{"formula": "TaPt3", "sg": "Pmmn", "xc": "r2SCAN, from the Fermi surface", "mean free-carrier plasma frequency ωpl [eV]": 3.79}
{"formula": "GeNb3Se3", "sg": "P6_3/m", "xc": "PBEsol, from the Fermi surface", "mean free-carrier plasma frequency ωpl [eV]": 1.82}
{"formula": "LaCuGe2", "sg": "Cmcm", "xc": "r2SCAN, from the Fermi surface", "mean free-carrier plasma frequency ωpl [eV]": 3.47}
{"formula": "Lu2Ir2Si", "sg": "Immm", "xc": "r2SCAN+rVV10, from the Fermi surface", "mean free-carrier plasma frequency ωpl [eV]": 4.85}
{"formula": "Ba3MnN3", "sg": "P6_3/m", "xc": "r2SCAN+rVV10, from the Fermi surface", "mean free-carrier plasma frequency ωpl [eV]": 1.59}
{"formula": "Ni11P5", "sg": "P1", "xc": "r2SCAN, from the Fermi surface", "mean free-carrier plasma frequency ωpl [eV]": 2.57}
{"formula": "YRuRhB2", "sg": "Fdd2", "xc": "PBE, from the Fermi surface", "mean free-carrier plasma frequency ωpl [eV]": 3.28}
{"formula": "Ca4IrN3", "sg": "Amm2", "xc": "r2SCAN+rVV10, from the Fermi surface", "mean free-carrier plasma frequency ωpl [eV]": 3.38}
{"formula": "Sc4Ni3", "sg": "I4/mmm", "xc": "r2SCAN, from the Fermi surface", "mean free-carrier plasma frequency ωpl [eV]": 4.90}
{"formula": "RbMo3O9", "sg": "P6/mmm", "xc": "r2SCAN+rVV10, from the Fermi surface", "mean free-carrier plasma frequency ωpl [eV]": 3.53}
{"formula": "Ag3O", "sg": "P6322", "xc": "r2SCAN, from the Fermi surface", "mean free-carrier plasma frequency ωpl [eV]": 2.86}
{"formula": "MoP2", "sg": "C2/m", "xc": "r2SCAN+rVV10, from the Fermi surface", "mean free-carrier plasma frequency ωpl [eV]": 2.64}
{"formula": "Y3H2S2", "sg": "R-3m", "xc": "r2SCAN, from the Fermi surface", "mean free-carrier plasma frequency ωpl [eV]": 4.43}
{"formula": "CaCo2Si2", "sg": "I4/mmm", "xc": "r2SCAN, from the Fermi surface", "mean free-carrier plasma frequency ωpl [eV]": 4.15}
{"formula": "V3B4", "sg": "Immm", "xc": "r2SCAN, from the Fermi surface", "mean free-carrier plasma frequency ωpl [eV]": 4.87}
{"formula": "Y5In3", "sg": "P6_3/mcm", "xc": "r2SCAN, from the Fermi surface", "mean free-carrier plasma frequency ωpl [eV]": 1.64}